When V_O with added S near the a-HfO₂/a-In₂O₃ interface (0.6 Å from interface 1 on the amorphous In₂O₃ side) is calculated with r²SCAN (remark: one site in one model; one charge is only metastable; the glass itself may hold the carrier; the passivant doesn't stay bonded at the defect; includes a wider rearrangement of the stack; the same calculation in HSE06 missed its lab check), the transition level above valence band of amorphous In2O3 (+4/+3) is 1.82 eV.